[r²SCAN] InGaZnO4 quenched into the amorphous state at 270 K ps⁻¹, O atom (bonded to 1 In, 1 Ga and 2 Zn at 1.86 to 2.44 Å), non-defective cell, melt-quench realization 7 (remark: such values missed their lab check; a learned potential made the glass; the sign means little, as η is near 1): nuclear quadrupole coupling constant C_Q of ¹⁷O = 2.83 MHz, asymmetry parameter of the nuclear quadrupole interaction = 0.93